Calculations on Fe2(SeO3)3 (P63/m) (at 300 K) with r2SCAN+U yield a third-order force as a percentage of the second-order force for classical thermal displacements of 16, a percentage contribution of four-phonon processes to the scattering of heat-carrying phonons of 12 and an off-diagonal contribution to lattice thermal conductivity in percent of 11.
With r2SCAN meta-GGA, we obtain for GdMoO4Br (#2) (at 300 K) a κph ∥ a of 1.1 W/(m·K), a lattice thermal conductivity along the b axis of 0.86 W/(m·K) and a κL,c of 1.0 W/(m·K).
Calculations on ScAlO3 (P21/m) (at 300 K) with r2SCAN meta-GGA yield a κph ∥ a of 25 W/(m·K), a lattice thermal conductivity along the b axis of 37 W/(m·K) and a κL,c of 26 W/(m·K).
Calculations on Sr3CoScO6 (#167) (at 600 K) with r2SCAN+U yield an intragrain lattice thermal conductivity along a for a grain size of 100 nm of 2.6 W/(m·K), a grain-interior phonon thermal conductivity parallel to b at 100 nm grain size of 2.6 W/(m·K) and a κL along c in a single 100 nm grain of 6.3 W/(m·K).